amorphous gallium zinc oxide with an atomic Ga:Zn ratio of 1:1, O atom (of a hydroxyl; neighbours Zn at 1.96 Å (which has 4 O), Zn at 2.04 Å (4 O), Zn at 2.12 Å (4 O); H at 0.979 Å; 0.98 Å from the defect) at interstitial H (charge +1; as a hydroxyl; nearest metals Zn at 2.4 Å, Zn at 2.4 Å, Zn at 2.6 Å, Ga at 2.7 Å and Zn at 2.7 Å) / LAK with a full core hole on r²SCAN geometries (remark: such values missed their lab check; a learned potential made the glass; includes a lasting rearrangement of the glass) / O K-edge XANES onset shift (same atom, with defect minus without) 1.74 eV / O K-edge XAS centroid shift vs. the same atom in the defect-free structure 1.20 eV
amorphous indium zinc oxide with an atomic In:Zn ratio of 2:1, O atom (neighbours In at 2.02 Å (which has 4 O), In at 2.08 Å (5 O), In at 2.32 Å (6 O), In at 2.44 Å (6 O); 2.48 Å from the defect) at an O vacancy (charge +2; the missing O was bonded to 3 In; nearest metals In at 2.3 Å, In at 2.3 Å, In at 2.4 Å, Zn at 3.1 Å and In at 3.6 Å) / r²SCAN with a full core hole (remark: such values missed their lab check; a learned potential made the glass) / O K-edge XANES onset shift (same atom, with defect minus without) -1.20 eV / O K-edge XAS centroid shift vs. the same atom in the defect-free structure -0.34 eV
amorphous InGaZnO4 of low density (4.75 g/cm³), O atom (neighbours Zn at 1.86 Å (which has 3 O), Ga at 1.93 Å (4 O), Ga at 1.98 Å (5 O); 3.73 Å from the defect) at an O vacancy (charge +2; the missing O was bonded to 2 In and 1 Zn; nearest metals In at 2.5 Å, Zn at 2.6 Å, In at 2.7 Å, Ga at 3.3 Å and Ga at 3.6 Å) / LAK with a full core hole on r²SCAN geometries (remark: such values missed their lab check; a learned potential made the glass; the structure isn't a minimum in HSE06; includes a lasting rearrangement of the glass) / O K-edge XANES onset shift (same atom, with defect minus without) 0.86 eV / O K-edge XAS centroid shift vs. the same atom in the defect-free structure 0.04 eV
amorphous In-Ga oxide (In:Ga = 1:5), O atom (neighbours Ga at 1.86 Å (which has 4 O), Ga at 1.91 Å (5 O), In at 2.14 Å (6 O); 3.73 Å from the defect) at an O vacancy (charge +2; the missing O was bonded to 1 In and 2 Ga; nearest metals Ga at 2.5 Å, In at 2.7 Å, In at 3.4 Å, Ga at 3.6 Å and Ga at 3.7 Å) / r²SCAN with a full core hole (remark: such values missed their lab check; a learned potential made the glass; includes a lasting rearrangement of the glass) / O K-edge XANES onset shift (same atom, with defect minus without) -0.79 eV / O K-edge XAS centroid shift vs. the same atom in the defect-free structure 0.00 eV